Simulation summary

interstitial hydrogen near the SiO2-on-Si0.75Ge0.25(110) interface, Si0.75Ge0.25 strained to Si, on the a-SiO2 side, 5.2 Å from interface 2, bonds: 1 O at charge +1, 1 Si at charge -1
functional: DFT (r2SCAN)
remark: one site in one model; one charge is only metastable; the same calculation in HSE06 missed its lab check
defect transition level (+1/0) above EV of Si0.75Ge0.25: 1.10 eV
defect transition level (+1/-1) above EV of Si0.75Ge0.25: 0.61 eV